Calculated properties

Mg₂Ti₃O₈(100) surface (space group C2/m), film 9.7 angstroms in thickness by PBE+U → electron affinity χ 2.52 eV
GeSiO4 (space group P21/c), (001) surface, 9.4 Å film by PBE+D3(BJ) → electron affinity χ 4.47 eV
InAl₂P₃(100) surface (space group I4̄m2), film 7.9 angstroms in thickness by HSE06@PBE → electron affinity χ 3.97 eV
CdI2-type HfS₂, sheet, N = 3 layers by optB88-vdW → electron affinity χ 5.42 eV
Si(111) surface, H-terminated 15.7 Å slab by r2SCAN → electron affinity χ 3.77 eV
rock-salt MgS(001) surface, film 10.4 angstroms in thickness by PW91 → electron affinity χ 2.72 eV
orthorhombic CaBr₂(001) surface, film 10.8 angstroms in thickness by revTPSS → electron affinity χ 1.72 eV
ScAlN₂(112̄0) surface (space group P3m1), film 10.0 angstroms in thickness by revPBE → electron affinity χ 1.48 eV
t-HfO₂(100) surface, film 5.4 angstroms in thickness by PBEsol → electron affinity χ 2.22 eV; vs observed: HfO2 (phase not stated): electron affinity = 2.5 eV
PtSe₂, sheet by PBE → electron affinity χ 4.34 eV
Ba₃GaN₃, (0001) film, thickness t ≈ 8 Å (ordered-cell indices) by HSE06 → electron affinity χ 1.98 eV
SnGeSi(100) surface (space group C2/m), H-terminated 12.4 Å slab by PBE → electron affinity χ 3.85 eV
alpha-quartz SiO2 (space group P3121), (0001) surface, 12.7 Å film by r2SCAN → electron affinity χ 4.46 eV; vs observed: SiO2 (amorphous): electron affinity = 0.9 eV (300 K, approximate)
GeSe₂(110) surface (space group Pa3̄), film 9.6 angstroms in thickness by PBEsol → electron affinity χ 4.04 eV
HfSSe (space group P3m1), sheet, N = 2 layers by LDA → electron affinity χ 5.32 eV
gray tin (Sn), (001)-oriented surface, H-terminated 8.3 Å slab by PBE → electron affinity χ 4.28 eV